formula; space group; system; observed; functional; heat of formation [eV per atom]
La₁₂SnV₆; R3̄, rhombohedral; -; -; r2SCAN meta-GGA; 0.1
WFeBi2; C2/m; -; -; r2SCAN+rVV10; 0.2
Cu3O4; P-1; -; -; r2SCAN meta-GGA; -0.6
Cu₃KNi₅; P3, trigonal; -; -; r2SCAN meta-GGA; 0.1
Ga3Al5O12; P-1; no spin; -; r2SCANh; -2.9
Rh2OS2; P21/m; -; -; r2SCAN+rVV10; -0.6
C₅Co₂NZr₆; Pmmm, orthorhombic; -; -; DFT (PBEsol); -0.9
Li2Nb2Fe3CoP4; P-42m; -; -; r2SCAN meta-GGA; -0.7
ZrCoPd2; P42/mmc; -; -; r2SCAN meta-GGA; -0.5
GeMn₃V₂; Cmmm, orthorhombic; -; -; r2SCAN meta-GGA; -0.3
O₆SeSr₂Zn; P2₁/c, monoclinic; -; -; r2SCAN meta-GGA; -2.0
AuC₅Co₂Ti₅; Pmma, orthorhombic; -; -; DFT (PBEsol); -0.6
CuMgMnPtSe₄; P4/nmm, tetragonal; -; -; r2SCAN+rVV10; -0.6
B2 AuCs; -; -; -; r2SCAN meta-GGA; -0.4
Fe₂P₄PdRu; P6₃/mmc, hexagonal; -; -; r2SCAN+rVV10; -0.2
Ga₂SnTe; I4̄2d, tetragonal; -; -; r2SCAN+rVV10; -0.2
NaO₆ReSi; P2/c, monoclinic; -; -; r2SCAN+rVV10; -2.3
CIn₂Ti; P4/nmm, tetragonal; -; -; r2SCAN meta-GGA; -0.3
AsB₂V₅; I4/mcm, tetragonal; -; -; r2SCAN meta-GGA; -0.8
MoO₇Pt₂; P1̄, triclinic; -; -; r2SCAN meta-GGA; -1.2
CaIn₂NiO₅; Pmc2₁, orthorhombic; -; -; r2SCAN+U; -2.1
GaAl3O6; Pc; no spin; -; r2SCAN meta-GGA; -3.0
La₃Mn₂N₄P; P4/mmm, tetragonal; -; -; r2SCAN meta-GGA; -1.3
Ag₅AlS₄; P2₁, monoclinic; -; -; r2SCAN+rVV10; -0.4
Bi₂FeO₅; P2₁, monoclinic; -; -; r2SCAN+U+rVV10; -1.4
AgNiO₅Y₂; P3, trigonal; -; -; r2SCAN+U; -2.5
Mg3SbN; Pm-3m; -; -; r2SCAN meta-GGA; -0.8
CEuNi₃Sm₄; Cmcm, orthorhombic; -; -; r2SCAN meta-GGA; -0.2
GeSe₂; Pmc2₁, orthorhombic; -; GeSe2 (phase not stated): formation enthalpy = -93.2 kJ/mol (298.15 K); r2SCAN+rVV10; -0.3
Ca₆LiNi₃O₁₂; R32, rhombohedral; -; -; r2SCAN meta-GGA; -2.3
BiSbTa₆; Pm3̄, cubic; -; -; r2SCAN meta-GGA; 0.0
TiTaN3; R3c; -; -; r2SCANh; -1.4